DFT results

| compound | symmetry | case | method | remark | result |
|---|---|---|---|---|---|
| MoSi2 (molybdenum disilicide) | I4/mmm | cleavage along a (001) plane decorated with B interstitials, C11b, B areal density 2.44 atoms/nm², i.e. 1 per 4 primitive cells of the cleavage plane, no net charge, cleavage between layers separated by 1.33 Å, symmetric Si termination | r²SCAN | - | rigid separation energy (at a rigid opening of 2.2 Å) 3.966 J/m²; rigid separation energy (rigidly separated, far apart) 4.307 J/m² |
| TiAl | P4/mmm | cleavage on the (110) plane, L10 structure, cut between atomic planes 1.41 Å apart, with Al outermost on one side and Ti on the other | r²SCAN | r2SCAN probably overstates the clean faces' magnetism | rigid separation energy (at a rigid opening of 0.15 Å) 0.088 J/m²; rigid separation energy (at a rigid opening of 0.3 Å) 0.304 J/m²; rigid separation energy (at a rigid opening of 0.45 Å) 0.546 J/m²; rigid separation energy (at a rigid opening of 0.6 Å) 0.876 J/m²; rigid separation energy (at a rigid opening of 0.75 Å) 1.221 J/m²; rigid separation energy (at a rigid opening of 0.8 Å) 1.340 J/m² |
| SrO | Fm-3m | cleavage on the (110) plane, cut between atomic planes 1.82 Å apart, with Sr and O outermost on both sides | r²SCAN | - | rigid separation energy (at a rigid opening of 1.05 Å) 1.406 J/m²; rigid separation energy (at a rigid opening of 1.4 Å) 1.874 J/m²; rigid separation energy (at a rigid opening of 1.9 Å) 2.350 J/m²; rigid separation energy (at a rigid opening of 2.6 Å) 2.723 J/m²; rigid separation energy (at a rigid opening of 3.6 Å) 2.935 J/m²; rigid separation energy (rigidly separated, far apart) 3.024 J/m² |
| AlN (aluminum nitride) | P63mc | (10-10) cleavage through a layer of substitutional Si on N sites, wurtzite phase, Si areal density 1.62 nm⁻², i.e. 1 per 4 in-plane primitive cells, no net charge, cleavage between atomic layers separated by 1.79 Å, mixed Al/N termination on each side | r²SCAN | - | rigid separation energy (rigidly separated, far apart) 5.168 J/m² |